Relaxed structures from a DFT study of these cases:
- solid Os(C20H28) (C20H28 has SMILES CC(C)(C)C([c-]1cccc1)C([c-]1cccc1)C(C)(C)C); molecular crystal, hypothetical packing copied from the Ru analogue
- gaseous Os(C20H28) (C20H28 has SMILES CC(C)(C)C([c-]1cccc1)C([c-]1cccc1)C(C)(C)C); hypothetical packing copied from the Ru analogue

They can include metastable forms, forms that only their symmetry keeps from distorting, and reference structures, such as a clean host or a free molecule. Many lattices were held, and may come from another functional.

The crystal (Os(C20H28)), relaxed in rev-vdW-DF2 with the lattice free:
{"group": "Pbca", "cell": {"a": 8.601, "b": 24.585, "c": 15.273}, "sites": [["C", "8c", 0.0007, 0.6098, 0.5477], ["C", "8c", 0.0193, 0.2191, 0.6041], ["C", "8c", 0.0354, 0.1835, 0.289], ["C", "8c", 0.0446, 0.5711, 0.6228], ["C", "8c", 0.0449, 0.6592, 0.0711], ["C", "8c", 0.0651, 0.1196, 0.6312], ["C", "8c", 0.0898, 0.1598, 0.9195], ["C", "8c", 0.0932, 0.6622, 0.1612], ["C", "8c", 0.1131, 0.0776, 0.0111], ["C", "8c", 0.1158, 0.1778, 0.4368], ["C", "8c", 0.122, 0.0176, 0.3668], ["C", "8c", 0.1401, 0.6274, 0.4877], ["C", "8c", 0.1433, 0.1736, 0.606], ["C", "8c", 0.1583, 0.5705, 0.3432], ["C", "8c", 0.1613, 0.1945, 0.3492], ["C", "8c", 0.162, 0.0438, 0.4486], ["C", "8c", 0.2045, 0.579, 0.4341], ["C", "8c", 0.2305, 0.1725, 0.5153], ["C", "8c", 0.2339, 0.034, 0.302], ["C", "8c", 0.2478, 0.691, 0.6812], ["H", "8c", 0.0072, 0.1239, 0.6952], ["H", "8c", 0.0207, 0.188, 0.8798], ["H", "8c", 0.0235, 0.6068, 0.9164], ["H", "8c", 0.0275, 0.5112, 0.8569], ["H", "8c", 0.0321, 0.7229, 0.8301], ["H", "8c", 0.036, 0.1925, 0.2194], ["H", "8c", 0.0605, 0.5899, 0.3099], ["H", "8c", 0.0618, 0.0544, 0.847], ["H", "8c", 0.0619, 0.0389, 0.033], ["H", "8c", 0.074, 0.2415, 0.0874], ["H", "8c", 0.0758, 0.7122, 0.9423], ["H", "8c", 0.0795, 0.6508, 0.4358], ["H", "8c", 0.0979, 0.0394, 0.5096], ["H", "8c", 0.1122, 0.5363, 0.5975], ["H", "8c", 0.1131, 0.5902, 0.6751], ["H", "8c", 0.1171, 0.6434, 0.0188], ["H", "8c", 0.1356, 0.1832, 0.9756], ["H", "8c", 0.1467, 0.1009, 0.0699], ["H", "8c", 0.1507, 0.0866, 0.6373], ["H", "8c", 0.1577, 0.6609, 0.6964], ["H", "8c", 0.1829, 0.1969, 0.7412], ["H", "8c", 0.1903, 0.1466, 0.8798], ["H", "8c", 0.1904, 0.73, 0.666], ["H", "8c", 0.2026, 0.7111, 0.5161], ["H", "8c", 0.2063, 0.6504, 0.1872], ["H", "8c", 0.2192, 0.0677, 0.9738], ["H", "8c", 0.2257, 0.7111, 0.3312], ["H", "8c", 0.2392, 0.0204, 0.2341], ["Os", "8c", 0.1136, 0.1081, 0.3562]]}

A free molecule (20 C, 28 H and 1 Os atoms), relaxed in rev-vdW-DF2:
49
pbc="F F F"
H -1.913 0.629 -2.252
H -0.697 -0.486 -2.913
H -1.036 1.057 -3.73
H -0.233 3.255 -2.696
H 0.825 3.225 -1.269
H -0.921 2.966 -1.087
H 1.69 0.131 -3.125
H 2.334 1.6 -2.344
H 1.282 1.738 -3.773
H -2.031 -1.67 0.781
H -2.269 -0.87 -0.785
H -3.551 -0.818 0.442
H -3.72 1.603 0.367
H -2.509 1.722 -0.913
H -2.313 2.666 0.583
H -1.878 1.587 2.785
H -1.996 -0.172 2.977
H -3.406 0.751 2.422
H 1.443 1.103 -0.273
H -0.178 1.74 1.058
H 3.796 -2.99 -0.624
H 1.383 -4.25 -0.573
H 3.22 -1.105 3.527
H 1.147 -2.855 3.81
H 3.336 -0.326 -0.842
H -0.553 -2.378 -0.781
H 2.372 0.946 1.977
H -0.94 -1.914 2.424
C -0.934 0.577 -2.743
C -0.061 2.755 -1.729
C 1.453 1.168 -2.846
C -2.459 -0.785 0.295
C -2.639 1.697 0.172
C -2.31 0.669 2.35
C 0.545 0.542 -0.597
C -0.335 0.682 0.766
C 0.195 1.255 -1.95
C -1.903 0.531 0.862
C 2.821 -2.513 -0.662
C 1.547 -3.177 -0.631
C 2.239 -1.023 3.068
C 1.146 -1.942 3.22
C 2.576 -1.105 -0.805
C 0.514 -2.176 -0.77
C 1.773 0.085 2.268
C 0.021 -1.417 2.494
C 1.136 -0.864 -0.826
C 0.399 -0.156 1.857
Os 1.594 -1.686 1.036
